DFT results

[PET-OMat-S (machine-learned potential)] open-framework silicon (Si24), neutral V_Si center (site 1 of 3), 36-atom cell, μi = μi(pure element): formation enthalpy = 3.3 eV
[LDA (VWN)] fct iron platinum, (110) slab, film thickness 9.5 Å: average DOS within approximately ±0.2 eV of the Fermi level = 0.948 states/eV per atom, maximum local spin moment = 3.054 μB
[PBEsol] SnGe3 (space group P3m1), Bi substituting for Ge (next to 1 Ge and 3 Sn), 1 in 27: substitution energy E_sub = 0.9 eV
[revTPSS] BaHCl (space group P4/nmm), (100) surface, 10.9 Å film: computed smallest direct gap = 3.724 eV